DFT results

Crystal  Space group  Theory  Result
TiFe2P2  Pnma  DFT (r2SCAN)  shear elastic modulus 130 GPa; Young's modulus E 325 GPa
RbBePO4  Pna21  an optimally tuned hybrid with spin-orbit coupling  computed energy band gap 9.21 eV